Computed values

Task: estimate the r2SCAN+rVV10 result for KLaPo2 (space group R-3m).
Answer: theoretical least direct gap 2.26 eV and theoretical band gap with spin-orbit coupling 1.00 eV

Task: estimate the HSE06 result for Ir(SH)S (space group R3m).
Answer: theoretical least direct gap 2.61 eV, theoretical band gap with spin-orbit coupling 2.46 eV and theoretical least direct gap with spin-orbit coupling 2.54 eV

Q: What does r2SCAN give for PdRuF6 (space group P-31c)?
A: The theoretical least direct gap is 0.55 eV.

Task: estimate the HSE06 result for Na2U3Se8 (space group C2/m).
Answer: theoretical least direct gap 1.22 eV

Q: What does HSE06 give for Tl2Sr(TeO3)2 (space group C2/m)?
A: The theoretical least direct gap is 2.90 eV, the theoretical band gap with spin-orbit coupling is 2.33 eV and the theoretical least direct gap with spin-orbit coupling is 2.81 eV.

Task: estimate the r2SCAN result for monoclinic praseodymium scandium borate (remark: 4f levels left out).
Answer: theoretical least direct gap 5.13 eV

Q: What does HSE06 give for MgRh2RuO6 (space group R3)?
A: The theoretical least direct gap is 1.77 eV.

Q: What does HSE06 give for As8Se9 (space group R-3m)?
A: The theoretical least direct gap is 0.12 eV and the theoretical band gap with spin-orbit coupling is 0.00 eV.

Q: What does HSE06 give for Na2AgNiF6 (space group P21/c)?
A: The theoretical least direct gap is 2.04 eV.

Task: estimate the HSE06 result for RuBi4Cl2 (space group I4/m).
Answer: theoretical least direct gap 1.14 eV, theoretical band gap with spin-orbit coupling 0.97 eV and theoretical least direct gap with spin-orbit coupling 1.03 eV

Q: What does HSE06 give for InRhPuO6 (space group P-31c)?
A: The theoretical least direct gap is 1.85 eV.

Q: What does HSE06 give for C3HI2NS (space group P2_1/c)?
A: The theoretical least direct gap is 3.95 eV, the theoretical band gap with spin-orbit coupling is 3.80 eV and the theoretical least direct gap with spin-orbit coupling is 3.92 eV.

Q: What does HSE06 give for Na2MoS4 (space group P21/m)?
A: The theoretical least direct gap is 2.06 eV and the theoretical band gap with spin-orbit coupling is 1.95 eV.

Task: estimate the HSE06 result for FrRb2H3 (space group P-3m1).
Answer: theoretical least direct gap 3.23 eV, theoretical band gap with spin-orbit coupling 3.21 eV and theoretical least direct gap with spin-orbit coupling 3.21 eV

Task: estimate the HSE06 result for LZC (Li2ZrCl6) (space group R-3).
Answer: theoretical least direct gap 4.93 eV and theoretical band gap with spin-orbit coupling 4.81 eV

Q: What does HSE06 give for KPuO2(CO3) (space group P6_3/mmc)?
A: The theoretical least direct gap is 4.61 eV.